First-principles data

| Crystal | Space group | System | Theory | Remark | Mean electron effective mass [electron masses] |
|---|---|---|---|---|---|
| Th2S2SeH2 | No. 166 | 2D sheet, number of layers: 2 | r²SCAN+D3(BJ) | - | 0.68 |
| K4Pd2H6BrCl | No. 44 | - | DFT-PBEsol | doubtful | 0.66 |
| Na3AgAu2C6 | No. 12 | - | rev-vdW-DF2 | - | 0.30 |
| ScAlTa2O8 | No. 65 | - | HSEsol | - | 1.01 |
| FeAsSe | P21/c | - | DFT-r2SCAN | - | 2.44 |
| Al5P2AsSb2 | No. 44 | - | optB86b-vdW | - | 0.35 |
| In2Sb2TeS5 | No. 8 | - | HSE06+D3(BJ) | - | 0.35 |
| Cs2MgI4 | No. 139 | - | MS2 | - | 0.50 |